DFT results

amorphous SiO₂ surface bearing 4.1 OH groups per nm², reaction O-H* + Ru(C6H6)(chd) → O-Ru(C6H6)(chd·H)* (Ru(C6H6)(chd) = (benzene)(1,3-cyclohexadiene)ruthenium), 1.45 nm² cell, gas at 10 Pa / transition-state theory on r2SCAN+rVV10 (remark: this method missed its lab check on sticking probabilities; a lower path may exist; one patch of a glass that a learned potential made; the slab has a lower form) / activation energy for reaction out of the adsorbed state from the Arrhenius equation at 250 °C 0.63 eV / base-10 logarithm of the Arrhenius A factor for reaction from the adsorbed precursor state in s⁻¹ at 250 °C 12.5 / log k (base 10, k in s⁻¹) for the surface reaction from the adsorbed state at 250 °C 6.4 / log10 of the rate constant of the reverse reaction in s⁻¹ at 250 °C 4.8 / log10 of the forward turnover frequency in s⁻¹ at 250 °C, neglecting the reverse reaction 1.8
bare ruthenium(0001), reaction [C4H9S]* + AlMe2(OiPr) → Me* + [C4H9S]AlMe(OiPr) (AlMe2(OiPr) = isopropoxodimethylaluminium) at a full inhibitor layer of butanethiol (bound by BuSH → C4H9S* + ½ H2; 5.7 per nm²), 1.57 nm² cell, gas at 10 Pa / transition-state theory on optB88-vdW//r2SCAN+rVV10 (remark: not checked against measurements; from a constrained structure, not a true saddle; with estimated vibrations) / activation energy for reaction out of the adsorbed state from the Arrhenius equation at 250 °C 2.32 eV / log k (base 10, k in s⁻¹) for the surface reaction from the adsorbed state at 250 °C -11.3 / log10 of the reaction probability at 250 °C -24.4